DFT results

Crystal & Space group & System & Functional & Remark & Result & lab value \\
\hline
In2AlGaAs4 & Pm & 3 + 3 superlattice & DFT (PBEsol) & - & mass density 5.141 g/cm3; average distance from each atom to its closest neighbor 2.495 Å; lattice parameter a 7.164 Å; unit cell dimension b 4.142 Å; unit cell dimension c 20.44 Å; angle between the a and c axes of the conventional cell 90.00 ° & - \\
In₂AlAs₃ & P3m1 & - & DFT (PBEsol) & doubtful & mass density 5.072 g/cm3 & - \\
LiNbO3-type LiTaO₃ & - & - & DFT (PBE) & - & mass density 7.225 g/cm3; average distance from each atom to its closest neighbor 1.956 Å; lattice parameter a 5.193 Å; unit cell dimension c 13.93 Å; mean interatomic distance between tantalum and its 3 nearest neighbouring atoms 1.929 Å & density 7.45 g/cm³ (3m, single crystal), a = 5.154, c = 13.784 Å (298 K, melt Ta/Li ratio 1.000) \\
SrPd₂AsP & I4mm & - & DFT (PBE) & - & mass density 7.045 g/cm3; average distance from each atom to its closest neighbor 2.622 Å; lattice parameter a 4.346 Å; unit cell dimension c 10.14 Å; mean interatomic distance between phosphorus and its 5 nearest neighbouring atoms 2.465 Å & - \\
ordered CdTe₀.₅Se₀.₅ & P4/mmm & 1 + 1 superlattice & DFT (PBE) & - & mass density 6.813 g/cm3; average distance from each atom to its closest neighbor 2.969 Å; lattice parameter a 4.199 Å; unit cell dimension c 5.964 Å; mean interatomic distance between tellurium and its 6 nearest neighbouring atoms 2.973 Å; mean interatomic distance between selenium and its 6 nearest neighbouring atoms 2.973 Å & - \\
ordered Mg₀.₅Zn₀.₅O & P3m1 & 3 + 3 superlattice & DFT (PBE) & - & mass density 4.112 g/cm3; average distance from each atom to its closest neighbor 1.996 Å; lattice parameter a 3.297 Å; unit cell dimension c 15.66 Å; mean interatomic distance between zinc and its 4 nearest neighbouring atoms 2.007 Å; mean interatomic distance between magnesium and its 4 nearest neighbouring atoms 1.992 Å & - \\
LiSc & P4/nmm & 4 + 4 superlattice & DFT (r2SCAN) & - & mass density 1.876 g/cm3; average distance from each atom to its closest neighbor 3.116 Å; lattice parameter a 3.208 Å; unit cell dimension c 17.85 Å; mean interatomic distance between lithium and its 12 nearest neighbouring atoms 3.130 Å; mean interatomic distance between scandium and its 12 nearest neighbouring atoms 3.255 Å & - \\
cubic antiperovskite Sr₃GeO & - & - & DFT (PBEsol) & - & mass density 4.674 g/cm3; average distance from each atom to its closest neighbor 2.706 Å; lattice parameter a 4.998 Å; mean interatomic distance between germanium and its 12 nearest neighbouring atoms 3.534 Å & - \\